Compound	Space group	Case	Method	Workfunction [eV]
Zr3TiBi2(011) surface	Immm	top layer half a plane of Bi, then Ti	DFT-r2SCAN	3.97